Computed values

DFT-PBEsol predicts that a neutral S vacancy (next to 1 Cd, 1 Mg and 2 Zn) in MgCdZn4S6 (R3) (48-atom cell, from the pure elements) has a formation energy E_f of 2.95 eV.

r2SCAN+D3(BJ) predicts that As-site Ge (site 1 of 2) in Ba8AgAs5 (No. 82) (20% Ge) (remark: doubtful: differences from other cells or methods may come from unequal k-meshes, smearings or other settings) has a largest on-site spin moment of 0.272 μB.

WC gives Y6PbGeC2 (No. 225) an electronic density of states near the Fermi level (within about 0.4 eV) of 0.430 states/eV per atom and a formation energy referenced to the Pm-3m phases of Y3GeC and Y3PbC of 5.337 meV per atom.

hybrid DFT (HSE06) predicts that a (001) film of Ti3Ni (about 8 Å thick, with Fe for the outermost Ni) has a theoretical band gap of 0.00 eV.

rev-vdW-DF2+U gives Mn2Cr3AlS8 (No. 166) a largest on-site spin moment of 4.476 μB.

hybrid DFT (HSE06) gives Co4Pt4Ni (No. 139) (remark: doubtful: it includes the strain energy of another functional's geometry) a formation enthalpy of -0.21 eV per atom.

r2SCAN+SOC predicts that a neutral vacancy on the Mo sublattice (next to 4 Al, 2 Cu and 8 Mo) in Mo5CuAl2 (No. 115) (32-atom cell) has an electronic density of states near the Fermi level (within about 0.4 eV) of 0.593 states/eV per atom.

hybrid DFT (HSE06) gives the (11-20) surface of Ti2SnO6 (P-31m) (10.0 Å film) an E_surf of 1.09 J/m^2.

HSE12s gives TaAu(110) surface (No. 123) (12.2 Å film) an electronic density of states near the Fermi level (within about 0.2 eV) of 0.641 states/eV per atom.

DFT (r2SCAN) predicts that the (100) surface of Li2HgHF6 (C2/m) (11.2 Å film) has a valence band maximum below the vacuum level of 7.95 eV.

SOGGA predicts that a neutral Al-on-Pt antisite in Ba2Pt6AlP (R-3m) (30-atom cell) has an electronic density of states near the Fermi level (within about 0.4 eV) of 0.398 states/eV per atom.

TASK predicts that Hf-site Ta (6-fold site) in HfGeSiN4 (No. 8) (1 in 4) has a theoretical widest DOS gap near the Fermi level EF of 2.425 eV and a theoretical energy gap between occupied and unoccupied states of 0.000 eV.

r2SCAN+D3(BJ) predicts that Al-site Sn (site 4 of 4) in WMoCuAl9 (No. 149) (1 in 27) has a ΔE_sub of 0.99 eV.

DFT (r2SCAN) gives Si-site Al (5-fold site) in Sr2Au4ZnSi3 (No. 21) (1 in 9) a ΔE_sub of -0.42 eV.

hybrid DFT (HSE06) gives Cd6HgSe7 (No. 160) a theoretical widest DOS gap near the Fermi level EF of 1.044 eV and a theoretical energy gap between occupied and unoccupied states of 1.044 eV.

DFT (r2SCAN) gives PtTeCl2 (P-1) (remark: doubtful: it includes the strain energy of another functional's geometry) a formation enthalpy of -0.60 eV per atom.